{"compound": "SrPtIn₃", "space_group": "I4mm, tetragonal", "method": "linear response in r2SCAN", "EPC constant λ calculated with r2SCAN": 0.49}